First-principles data

HSE06@PBE gives Sn<sub>Bi</sub> in Al<sub>3</sub>BiO<sub>6</sub> (space group R3, rhombohedral) (1 in 4) a calculated largest energy gap near the Fermi level of 1.708 eV, a calculated HOMO-LUMO energy gap ΔE<sub>HL</sub> of 1.179 eV, a net magnetic moment of the simulation cell (spin only) of 1 μ_B and a largest atomic spin magnetic moment of 0.264 μ_B.